With ωB97M-V/C-PCM//B3LYP-D4, we obtain for the aqueous reaction GeH3-OH + HF2⁻ (Ge–O bond scission) (extra explicit waters: 3, etchant: 1 M, mechanism: associative) (remark: this method missed its lab check; the change with temperature is unreliable; rough, as its top isn't a saddle) a log10 of the Eyring rate constant per bond (s⁻¹) at 80 °C and 1 M etchant of 2.2.
Calculations on the aqueous SiF3-OSiF3 + F⁻ reaction (Si–O cleavage, SiO2 cluster model) (extra explicit waters: 3, etchant: 1 M, mechanism: associative) with ωB97M-V/C-PCM//B3LYP-D4 (remark: this method missed its lab check; the change with temperature is unreliable) yield a log10 of the Eyring rate constant per bond (s⁻¹) at 80 °C and 1 M etchant of 5.8.